First-principles data

formula & space group & method & result \\
\hline
PaSiB & P$\bar{6}$m2 & DFT-r2SCAN & ε$_{2}$ at 3 eV excluding the intraband (Drude) term 11; ε$_{2}$ at 5 eV excluding the intraband (Drude) term 10 \\
Zr$_{2}$V$_{3}$Rh & R$\bar{3}$m & DFT-r2SCAN & ε$_{2}$ at 0.5 eV excluding the intraband (Drude) term 86; ε$_{2}$ at 0.75 eV excluding the intraband (Drude) term 72; ε$_{2}$ at 1 eV excluding the intraband (Drude) term 49; ε$_{2}$ at 1.25 eV excluding the intraband (Drude) term 52; ε$_{2}$ at 1.5 eV excluding the intraband (Drude) term 54; ε$_{2}$ at 2 eV excluding the intraband (Drude) term 28 \\